DFT results

Compound, Space group, Case, Theory, Remark, Orientationally averaged effective hole mass (harmonic average) [m_0]
CsCdF2I, Pmmm, on the lattice of CsPbF2I, PBE+D3(BJ), -, 1.444
BaSrTi2O6, Amm2, -0.5% biaxial strain in the (010) plane, rev-vdW-DF2, -, 1.160
MgCdZn2O4, Pm, +2% biaxial strain in the (100) plane, DFT (PBE), doubtful, 0.517
tetragonal Pb2GeSiO8, #82, -, r2SCAN meta-GGA, doubtful, 2.475
Cu3In2AlO6, C2/m, +1.5% biaxial strain in the (010) plane, DFT (PBE), doubtful, 1.249
monoclinic zinc indium aluminum oxide Zn2InAl3O8, #8, "biaxially strained by -4.5% in the (100) plane, cell otherwise fixed", DFT (PBE), doubtful, 2.003
rhombohedral Pb4As2S5Te2, #166, -, r²SCAN+rVV10, -, 0.279
monoclinic SnGaAlCd3O8, #8, "biaxial ε∥ = +2%, (010) plane", DFT (PBE), doubtful, 2.491